First-principles data

With PBEsol, we obtain for magnesium telluride (space group Imm2) (at a (110) biaxial strain of +0.5%) a lattice parameter along the a axis of 4.533 Å, a length of lattice vector b of 4.577 Å and a unit cell dimension c of 6.473 Å.